## cubic ZrV3 (space group Fm-3m)
r2SCAN results
remark: doubtful: it includes the strain energy of another functional's geometry
alloy formation energy referenced to the Im-3m phases of vanadium and zirconium: 181.9 meV/atom